{"formula": "delafossite copper indium oxide", "xc": "r2SCAN meta-GGA", "CV per unit volume at 298 K (r²SCAN, harmonic) [MJ/(m³·K)]": 2.43}